Simulation summary

| Compound | Space group | Case | Theory | Result |
|---|---|---|---|---|
| Cu2NiSiO5 | C2/m | - | r²SCAN+U | computed minimum vertical gap between the valence and conduction bands 1.99 eV |
| monoclinic Cs₆KPt | C2/c | - | isotropic Eliashberg theory in r²SCAN | isotropic Eliashberg Tc 0.0 K |
| Zn3BeS4 | I-42m | temperature: 300 | r²SCAN+rVV10 | phonon thermal conductivity along the c axis at 300 K from r2SCAN Boltzmann transport calculations 19.73 W/m-K |
| monoclinic La₂Al₂Si₃ | C2/m | - | r2SCAN | fraction of the positive contribution to thermal expansion canceled by modes with negative Grüneisen parameters at 300 K (r2SCAN) 0.00 %; mean linear thermal expansion coefficient at 300 K within the full quasi-harmonic approximation (r2SCAN) 10.7 ×10⁻⁶ K⁻¹ |
| tetragonal Ca₄Te₃S | P4/mmm | - | Boltzmann equation in r²SCAN+rVV10 | average frequency-normalised phonon linewidth at 300 K (Boltzmann transport, r2SCAN) 13.78 % |
| orthorhombic HfSnS₃ | Pnma | - | r²SCAN's bands fitted to HSE06's (with spin-orbit coupling) | Eg used (HSE06+SOC) 1.41 eV |
| hexagonal ScAlCO | P6₃mc | temperature: 300, bands: hse06, carriers: electrons, doping: 19 | r²SCAN's bands fitted to HSE06's (without spin-orbit coupling) | HSE06 band gap of the band structure used 2.18 eV |
| cubic Cd₃ZnS₄ | P4̄3m | - | Boltzmann equation in r²SCAN+rVV10 | off-diagonal fraction κOD/κL at 300 K (BTE, r2SCAN) 2.14 %; κL anisotropy (max/min) at 300 K from the r²SCAN phonon BTE 1.00; lattice contribution to the thermal conductivity along the least conducting axis at 300 K, calculated by solving the BTE with the r²SCAN functional 9.38 W/m-K; r2SCAN+vdW average phonon linewidth-to-frequency ratio at 300 K 0.8 %; isotropic average of the lattice thermal conductivity tensor at 300 K (Boltzmann transport, r2SCAN meta-GGA) 9.38 W/m-K |